First-principles data

| Formula | Space group | System | Theory | Result |
|---|---|---|---|---|
| iron cobalt silicide Fe₂Co₇Si₃ | Immm | - | DFT (PBEsol) | heat of formation -0.4 eV/atom |
| Cs₃F₂Cl | P3̄m1 | (101̄0) face, d_slab = 11.4 Å | HSE06 hybrid DFT | mean nearest-neighbour (NN) spacing 2.867 Å; slab thickness between the outermost nuclei 10.07 Å; minimum nearest-neighbour distance 2.707 Å |